(010) Ta3Mo surface in Immm, slab thickness = 9.2 Å | HSE06 | E_vac − EF: 4.86 eV
Zr4SnC2Sb in P-6m2, neutral H interstitial, 32-atom cell, from the pure elements | r2SCAN+SOC | formation enthalpy: 0.43 eV
(110) Cs5HF4 surface in I4/m, slab thickness = 6.7 Å | optPBE-vdW | ionization potential: 3.38 eV
Y2Pt4NiGa3 in C222, substitutional Au on the Pt site (site 2 of 3), on 1 of 12 sublattice sites | r2SCAN+SOC | mean density of states in a window of roughly ±0.4 eV centred on EF: 0.527 states/eV per atom
rock-salt thorium monocarbide, substitutional P on the C site, on 1 of 16 sublattice sites | SevenNet-0 (machine-learned potential) | substitution energy: -2.06 eV
VSbO5 in C2/c, neutral missing vanadium atom, 28-site supercell, all Δμ = 0 relative to the elemental phases | HSE06 (remark: doubtful: it includes the strain energy of another functional's geometry) | formation enthalpy: 13.57 eV
TiPdTe4 in P-3m1, substitutional Pt on the Pd site, on 1 of 4 sublattice sites | r2SCAN+rVV10 | unit-cell parameter a: 3.933 angstrom | c-axis lattice parameter: 11.89 angstrom | average distance from the impurity site to the 6 nearest atoms: 2.668 angstrom | per-atom volume change ΔV/V0: 0.182 %
Zr3Ni2Si4 in C2/m, neutral missing Si atom (4-fold site), 27-atom supercell | r2SCAN | average nearest-neighbor outward relaxation at the defect site: -0.037 angstrom | largest displacement of a host atom: 0.150 angstrom
La2Ir in P-3m1, (10-10) surface, 10.9 Å film | rev-vdW-DF2 | mean density of states in a window of roughly ±0.2 eV centred on EF: 1.027 states/eV per atom
Ni3ZnC in Pm-3m, substitutional Si on the C site, on 1 of 8 sublattice sites | r2SCAN | substitution energy: 0.61 eV
PbCdSn2Se2S2 in C2/m | r2SCAN (remark: doubtful) | harmonic average of the effective mass of holes over crystal directions: 0.207 m0
Ca3Zn in Cmcm | WC | mean density of states in a window of roughly ±0.4 eV centred on EF: 1.030 states/eV per atom